Simulation summary

Calculations on Ti incorporated on the Ga sublattice in alpha-gallium nitride (charge 0, spin 1/2, about Cs symmetry, nucleus: N with 3 Ga at 1.94 Å and 1 Ti at 2.04 Å, 2.04 Å from the atom with the most spin) with HSE yield an a_iso(¹⁴N) of -3.72 MHz, an axial part b of the ¹⁴N hyperfine interaction (A∥ = a_iso + 2b) of 0.81 MHz, a ¹⁴N quadrupole coupling constant e²qQ/h of -1.48 MHz, a η of 0.26, a net spin within the atom's Voronoi cell of 0.018 electrons and a N_s↑ − N_s↓ in the atom's PAW sphere of -0.001 electrons. With DD-PBE0 on HSE06 geometries, we obtain for Y on Si's site in β-Si3N4 in P63/m (charge 0, spin 1/2, about Cs symmetry, nucleus: N with 3 Si at 1.75 to 1.78 Å, 2.84 Å from the atom with the most spin, mean of 2 alike) an a_iso(¹⁴N) of 7.33 MHz, an axial part b of the ¹⁴N hyperfine interaction (A∥ = a_iso + 2b) of 5.30 MHz, a ¹⁴N quadrupole coupling constant e²qQ/h of -1.30 MHz and a net spin within the atom's Voronoi cell of 0.093 electrons.